DFT results

compound, space group, system, functional, remark, result, experimental value
Na2CdSnO4, #82, -, MACE-MPA-0 (machine-learned potential), -, average volume per atom 16.6 Å³ per atom, -
InAl4As4Sb, #44, -, r2SCAN, -, computed band gap Eg 1.35 eV, -
InB3P3Sb, #160, -, PET-OMAD-S (machine-learned potential), -, E_form 0.13 eV atom⁻¹, -
NbMoRuPt, #47, -, OFR2, -, density of electronic states g(E) within roughly 0.2 eV on either side of the Fermi level 0.739 states/eV per atom; Fermi-surface average of vF 5.761 10⁵ m/s, -
TiIn, #11, -, BLYP, -, density of electronic states g(E) within roughly 0.2 eV on either side of the Fermi level 1.127 states/eV per atom, -
TbRu2B2, #139, "-1.5% uniaxial strain along [110], other dimensions held", r2SCAN, without LO-TO splitting, top zone-centre optical mode 583 cm⁻¹, -
Rb4AgH5, #166, -, HSE06, without LO-TO splitting, top zone-centre optical mode 826 cm⁻¹, -
TaV2C2, #71, -, SevenNet-l3i5 (machine-learned potential), -, lowest zone-center optical phonon frequency (negative if imaginary) 108.1 cm⁻¹, -
AlB4N5, R3m, at 20 GPa, r2SCANh, -, computed band gap Eg 4.06 eV, -
Mg2AgZn2Hg, #12, -, PBEsol, -, compression modulus 76 GPa, -
Cu2CrBr6, #148, -, HLE17, -, density of electronic states g(E) within roughly 0.2 eV on either side of the Fermi level 0.867 states/eV per atom; spin polarization near the Fermi level -88.16 %; maximum spin magnetic moment on a single atom 3.393 μ_B, -
Nb2MoAu, #225, -, PBEsol, doubtful: the cell is unstable against strain in DFT, elastic constant C11 202.7 GPa; elastic constant C12 221.0 GPa; elastic constant C44 71.06 GPa, -
RaAuSF, P4/nmm, -, HSE12s, -, computed band gap Eg 1.32 eV, -
KNaCdSiS2Se2, #1, -, HISS, -, computed direct band gap 3.545 eV, -
YInSc2Te2, #99, +0.8% biaxial strain in the (001) plane, HISS+SOC, -, density of electronic states g(E) within roughly 0.2 eV on either side of the Fermi level 0.534 states/eV per atom; E_strain 0.753 meV per atom; average in-plane stress (tensile positive) 0.709 GPa, -
SrCa3Te2S2, #65, -, PBEsol, -, "orientationally averaged electronic relative permittivity εr,∞ 5.974; direction-averaged n(0) 2.444", -
Hf2V3Ni, R-3m, -, HSE06, -, density of electronic states g(E) within roughly 0.2 eV on either side of the Fermi level 0.638 states/eV per atom, -
ZrPtGe, #216, at 4.5 GPa, PBEsol, -, computed direct band gap 1.899 eV, -
CsLaS2, #166, -, HSE06, -, computed band gap Eg 3.35 eV, -
Ga5Al3N7As, #156, -, LDA, -, density of electronic states g(E) within roughly 0.4 eV on either side of the Fermi level 0.120 states/eV per atom, -
Sr2AgAs, Fm-3m, on the lattice of Ba2AgAs, PBE0, -, computed band gap Eg 0.77 eV, -
Cu2InAlSe3S, #1, -, LDA, -, orientationally averaged effective hole mass (harmonic average) 0.288 m_0, -
HfV2O7, Pa-3, -, r2SCAN, -, "lowest zone-center optical phonon frequency (negative if imaginary) 46.57 cm⁻¹; orientationally averaged electronic relative permittivity εr,∞ 3.772; direction-averaged n(0) 1.942; birefringence Δn (ne − no) 0.000", -
ZrO2, P42/nmc, -, HSE12, -, computed band gap Eg 6.23 eV, band gap = 5.8 eV (tetragonal)